We ran DFT (PBE) on a SiC(010) slab (space group Cm) (d_slab = 8.4 Å) and found that its near-Fermi-level density of states (DOS, window half-width ≈ 0.2 eV) is 0.231 states/eV per atom.
When a BaSrPt2Sb6(110) slab (space group Amm2) (d_slab = 5.3 Å) is calculated with DFT (PBE) (remark: doubtful), the near-Fermi-level density of states (DOS, window half-width ≈ 0.2 eV) is 0.123 states/eV per atom.
When the (001) surface of ZrTi4N5 (space group I4/m) (4.3 Å film) is calculated with DFT (PBE) (remark: doubtful), the near-Fermi-level density of states (DOS, window half-width ≈ 0.2 eV) is 0.482 states/eV per atom.
We ran DFT (PBEsol) on a Ta3Mo2(010) slab (space group Fmmm) (d_slab = 6.9 Å) and found that its near-Fermi-level density of states (DOS, window half-width ≈ 0.2 eV) is 1.109 states/eV per atom.